{"compound": "tetragonal YC2", "space_group": "I4/mmm", "system": "(001) surface, 15.4 Å film", "method": "MS0", "density of states N(E) averaged over approximately EF ± 0.2 eV [states/eV per atom]": 0.308}
{"compound": "rhombohedral Ti6GaN", "space_group": "R-3, #148", "method": "DFT-HSE06", "density of states N(E) averaged over approximately EF ± 0.2 eV [states/eV per atom]": 0.540}